A vacancy of Ga next to interstitial H in wurtzite GaN in P63mc (charge +1, spin 3/2, about Cs symmetry, nucleus: Ga with 4 N at 1.93 to 1.95 Å, 1.95 Å from the atom with the most spin, mean of 2 alike) was studied in HSE (remark: a state with opposed spins is lower; the ground state is unsure), where its ⁶⁹Ga nuclear quadrupole coupling eQV_zz/h equals 12.5 MHz, its electric field gradient asymmetry parameter equals 0.02, its Voronoi spin population of the atom equals -0.003 electrons, its spin-up minus spin-down s occupation in the atom's PAW sphere equals -0.005 electrons, its integrated p spin density inside the atomic PAW sphere equals -0.010 electrons and its integrated d spin density inside the atomic PAW sphere equals 0.010 electrons.
Within r2SCAN on HSE06 geometries, the N–Sn complex (N(O)–Sn(Ga)) in monoclinic IGZO (InGaZnO4) in No. 10 (Ga and Zn ordered in rows, charge +1, spin 1/2, on the O site with 2 Ga and 2 Zn at a mean 2.03 Å, about C1 symmetry, nucleus: Ga with 4 O at 1.86 to 2.23 Å and 1 N at 1.92 Å, 1.92 Å from the atom with the most spin) is found to have a ⁶⁹Ga nuclear quadrupole coupling eQV_zz/h of 17.5 MHz and a Voronoi spin population of the atom of -0.009 electrons.